Within r2SCAN, monoclinic MnNi$_2$Pt$_6$ in C2/m is found to have a mean atomic volume of 14.3 A^3/atom. Within r2SCAN shifted to the HSE06 gap, Rb2PtUO6 in Fm-3m is found to have a static refractive index n(0) of 2.47, a high-frequency relative permittivity of 6.13, an index of refraction at 589 nm of 2.65, an Abbe number of 9.9, a lowest photon energy with direct absorption coefficient α$_{dir}$ ≥ 1 μm⁻¹ of 3.16 eV and a calculated E$_{onset}$ − E$_g$ of 0.44 eV. LiPd6Be5 in Immm was studied in r2SCAN, where its unscreened plasma frequency equals 5.90 eV, its root-mean-square Fermi velocity equals 8.45 ×10⁵ m/s, its figure of merit ρ$_{0λ}$ equals 13.6 ×10⁻¹⁶ Ω m², its lowest plasma frequency ω$_p$ equals 5.54 eV, its ħω_p (max) equals 6.22 eV and its ρλ product along the best axis equals 12.4 ×10⁻¹⁶ Ω m². Within r2SCAN, monoclinic YCu$_{11}$Si in C2/m is found to have a smallest copper–copper separation d$_{min}$ of 2.36 Å, a minimum Cu–Si interatomic distance of 2.36 Å and a minimum Y–Cu interatomic distance of 2.99 Å. Within r2SCAN, Mg2Co3Zn in R-3m is found to have a magnitude of e²qQ/h at the Co site of 32.9 MHz, a max. NQR freq. (Co) of 6.99 MHz, a main component V$_{zz}$ of the EFG tensor at Zn of -10.5 ×10²¹ V/m², an EFG asymmetry parameter η at the Zn site of 0.00, a magnitude of e²qQ/h at the Zn site of 30.9 MHz and a max. NQR freq. (Zn) of 9.27 MHz. Within r2SCAN, tetragonal CrPd$_{15}$In$_4$ in P4/mmm is found to have a Cr-3d N(E$_F$) per eV per Cr atom of 1.13, a Pd-4d N(E$_F$) per eV per Pd atom of 0.73, an In-5s N(E$_F$) per eV per In atom of 0.15 and an In-5p N(E$_F$) per eV per In atom of 0.15. Within r2SCAN, tetragonal PrNi$_2$B$_2$C in I4/mmm is found to have an Im ε$_{inter}$ at ħω = 0.5 eV of 12, an Im ε$_{inter}$ at ħω = 0.75 eV of 8.0, an Im ε$_{inter}$ at ħω = 1 eV of 10, an Im ε$_{inter}$ at ħω = 1.25 eV of 12, an Im ε$_{inter}$ at ħω = 1.5 eV of 15 and an Im ε$_{inter}$ at ħω = 2 eV of 18. Within r2SCAN, orthorhombic Hf$_3$IrN in Cmcm is found to have a σ$_{abs}$/V for a small spherical nanoparticle in water at λ = 400–700 nm of 16 μm²/μm³ and a σ$_{abs}$/V for a small spherical nanoparticle in water at λ = 700–1350 nm of 4.6 μm²/μm³.